First-principles data

PBE run on Fe3Co3Ga2C in #99 finished: lattice constant a = 3.753 Å, lattice constant c = 7.142 Å, density = 8.186 g/cm³, mean distance to the nearest neighbour = 2.177 Å, shortest distance from Ga to its first shell of neighbours = 2.566 Å, longest distance from Ga to its first shell of neighbours = 2.658 Å